Simulation summary

1. AcN (actinium nitride) (space group P6_3mc), +1.5% biaxial strain in the (0001) plane, other dimensions held: PET-OMat-S (machine-learned potential) lowest optical phonon at the zone centre (negative if imaginary) 63.77 cm⁻¹
2. GdHgCd (space group P6_3/mmc): MACE-MPA-0 (machine-learned potential) lowest optical phonon at the zone centre (negative if imaginary) 26.10 cm⁻¹
3. ordered Ge0.125Si0.875 (space group Pm): Tersoff (force field) lowest optical phonon at the zone centre (negative if imaginary) 136.6 cm⁻¹
4. K4ZnAs2 (space group R-3m): DFT-PBEsol lowest optical phonon at the zone centre (negative if imaginary) 36.87 cm⁻¹
5. TiCr2Ge6 (space group C222): SevenNet-l3i5 (machine-learned potential) lowest optical phonon at the zone centre (negative if imaginary) 88.47 cm⁻¹
6. ordered In0.5Al0.5As (space group P-3m1): DFT-r2SCAN (remark: doubtful) lowest optical phonon at the zone centre (negative if imaginary) 82.80 cm⁻¹
7. HfVTiN3 (space group P3m1): PET-OMat-S (machine-learned potential) lowest optical phonon at the zone centre (negative if imaginary) 121.3 cm⁻¹
8. Al2Cu (space group I4/mmm), at 12 GPa: SevenNet-l3i5 (machine-learned potential) (remark: doubtful: it relaxed to a cell whose proportions differ from the given one's by over 8%) lowest optical phonon at the zone centre (negative if imaginary) 194.3 cm⁻¹
9. Pb4SSe3 (space group P4/mmm): DFT-PBE lowest optical phonon at the zone centre (negative if imaginary) -40.65 cm⁻¹
10. Cu2CaSnSe4 (space group I-42m): MACE-MPA-0 (machine-learned potential) lowest optical phonon at the zone centre (negative if imaginary) 40.66 cm⁻¹
11. NaLi2Bi3S6 (space group C2/m): DFT-r2SCAN lowest optical phonon at the zone centre (negative if imaginary) 15.30 cm⁻¹, mean electronic relative permittivity 8.257, long-wavelength refractive index (mean over directions) 2.874
12. Cu2ZnSnSe4 (space group I-42m), +1% biaxial strain in the (100) plane: PET-MAD-S 1.6 (machine-learned potential) lowest optical phonon at the zone centre (negative if imaginary) 60.14 cm⁻¹
13. Ti4Cu5Ni (space group P4/mmm): MACE-MPA-0 (machine-learned potential) lowest optical phonon at the zone centre (negative if imaginary) 73.08 cm⁻¹
14. Mg2Zn5STe6 (space group R3m): SevenNet-0+D3(BJ) (machine-learned potential) lowest optical phonon at the zone centre (negative if imaginary) 18.51 cm⁻¹
15. ordered In0.5Ga0.5As0.5Sb0.5 (space group Pmm2): PBEsol+D3(BJ) lowest optical phonon at the zone centre (negative if imaginary) 41.33 cm⁻¹
16. AlInO3 (space group R3c): DFT-PBEsol lowest optical phonon at the zone centre (negative if imaginary) 144.8 cm⁻¹, mean electronic relative permittivity 4.213, long-wavelength refractive index (mean over directions) 2.053, birefringence (extraordinary less ordinary index) -0.064